Calculated properties

When interstitial Cu in α-Al2O3 (space group R-3c) (charge 0, spin 1/2, about C1 symmetry, nucleus: Cu with 6 O at 2.01 to 2.35 Å and 2 Al at 2.12 to 2.28 Å, part of the defect, 2.12 Å from the atom with the most spin) is calculated with DD-PBE0 on HSE06 geometries (remark: not checked against measurements; this charge is never the stable one), the quadrupole coupling eQVzz/h of ⁶³Cu is -14.6 MHz.